Simulation summary

PBEsol on r2SCAN geometries predicts that gallium substituting for ruthenium in RuTi [Pm-3m] (rich limits set by the pure elements or spontaneous vacancies, ignoring other compounds) (remark: not checked against measurements) has a Ga impurity formation energy in the Ru-rich limit, referenced to bulk Ga of 0.89 eV and a Ga impurity formation energy in the Ti-rich limit, referenced to bulk Ga of -0.62 eV.
RPBE on rescaled rev-vdW-DF2 geometries gives a single Pt_Si substitution in the top atomic plane of the Si-terminated (021) surface of C49-TiSi2 (axes a < c < b) (remark: the same calculation in rev-vdW-DF2 missed its lab check on pure metals; the real surface would probably be partly covered by its own adatoms) an energy to replace one silicon atom with platinum using the elemental solids as reservoirs of -0.30 eV and an energy of segregation from the corresponding site 5.4 Å deep to this site (negative if favorable) of -0.58 eV.
r2SCAN on HSE06 geometries gives the carbon–hafnium complex (C_Si–Hf_Si) in α-quartz silicon dioxide (charge +1, spin 1/2, about C1 symmetry) a summed spin population Σρ(C) of 0.00 electrons, a summed spin population Σρ(Hf) of 0.00 electrons, a summed spin population Σρ(O) of 1.01 electrons and a summed spin population Σρ(Si) of -0.01 electrons.
RPBE//rev-vdW-DF2 gives Si3H8* → SiH3SiH2SiH2* + H* on F-precovered, Si-terminated tetragonal WSi2(112) (14.5 F/nm²) (1.24 nm² cell) (remark: the layer has a lower arrangement that the search missed; the surface itself rearranges; counts from the reactant's rearranged layer; the top may be too high, as its layer is in a higher form than the reactant's; may include a further rebuilding of the surface; it binds differently on the clean surface) a ΔΔE_TS (covered − clean, each vs. gas phase) of 1.92 eV.
r2SCAN ΔSCF gives a Zn atom (neighbours O at 1.95, 1.95 and 2.03 Å; H at 1.63 Å; nearest metal Zn at 2.70 Å; 1.63 Å from the defect) at an O vacancy holding one H (charge +1; as H on metal; the missing O was bonded to 2 In and 2 Zn; nearest metals Zn at 1.9 Å, Zn at 2.0 Å, In at 2.2 Å, In at 2.4 Å and Ga at 3.3 Å) in amorphous In-Ga-Zn oxide (In:Ga:Zn = 5:1:3) (remark: not checked against measurements; a learned potential made the glass; without the cell's charged background, about 0.2 eV higher per unit of positive charge) a zinc 2p core-level binding energy minus its mean value in the film without defects of 0.55 eV.
rev-vdW-DF2 predicts that interstitial oxygen just below the silicon-terminated (011) surface of IrSi (axes b < a < c, the most weakly bound atom of an adsorbed layer of 10.2 O atoms/nm² (8 per cell), with the others left on the surface, most stable site up to 2.15 Å deep) (remark: this method missed its lab check on pure metals; the layer reconstructs the surface, and other reconstructions may be lower; a whole plane shifted sideways, so it may depend on the slab's size) has an energy relative to adsorbed O of 1.22 eV.
optB88-vdW//rev-vdW-DF2 predicts that the reaction MoBr* → Mo* + Br* on Mo/Si-terminated tetragonal MoSi2(110) (remark: this method puts whole depositions too far uphill) has a reaction energy E_rxn, non-interacting separate adsorbates of 0.63 eV.
HSE06 on r2SCAN geometries gives heavily beryllium-doped SiGe (F-43m, 1.5×10²¹ dopant atoms/cm³ on 6.25% of the germanium sites) (ordered alloy, periodic array of neutral dopants, at the undoped r2SCAN lattice, no spin-orbit coupling) (remark: not checked against measurements) a Fermi energy below the valence band edge for jellium doping of the pure host to the same hole density of 0.686 eV.
LAK on r2SCAN geometries gives an O atom (neighbours Ga at 1.85 Å (which has 4 O), Ga at 1.88 Å (4 O), Ga at 1.88 Å (2 O); 2.6 Å from the defect) at an O vacancy holding one H (charge 0; as H on metal; the missing O was bonded to 3 Ga; nearest metals Ga at 1.9 Å, Ga at 2.2 Å, Ga at 2.3 Å, Ga at 3.0 Å and Ga at 3.5 Å) in glassy Ga2O3 (remark: not checked against measurements; a learned potential made the glass; this form is never the stable one in HSE06) a ¹⁷O isotropic hfcc of -82.0 MHz, a smallest-magnitude principal component of the oxygen-17 hyperfine interaction of -72.0 MHz, an intermediate-magnitude ¹⁷O A-tensor principal component of -73.0 MHz and a ¹⁷O hyperfine principal value (largest in magnitude) of -102 MHz.
HSE06 on r2SCAN geometries predicts that an extra Rh atom in amorphous SiO2 of low density (charge 0, mean over cells' lowest sites) (remark: not checked against measurements; the glass is a bond-switching model) has a solution energy (atomic Rh reference) of -0.97 eV.
PBEsol ΔSCF on r2SCAN+rVV10 geometries predicts that an O atom (in C8H20N2OTa; bonded to H and Ta; accepting an H bond from O) of the adsorbed product of the step O-Ta(NtBu)(NEt2)2* + H2O → O-Ta(NtBu)(NEt2)(OH)* + HNEt2 (earlier: Ta(NtBu)(NEt2)3 binds at O-H and loses NEt2 as HNEt2) on hydroxylated (0001) surface of hexagonal La2O3 with 10.0 OH groups per nm² (coverage 0.83 per nm²) (remark: its lab check passed, but had no case like this; one of several forms of this termination; the surface is metastable, as it has a lower form; the product may have lower forms; a little less sure, as it converged slowly) has an EB(O 1s) (adsorbate-free surface E_vac = 0, calibrated to one experimental line) of 535.35 eV.
rev-vdW-DF2 gives Hf(NH3)Br2(ads) → HfBr2(ads) + NH3(ads) on mixed-terminated (Hf/N) HfN(100) (remark: this method puts whole depositions too far uphill) a reaction energy E_rxn, non-interacting separate adsorbates of -0.08 eV.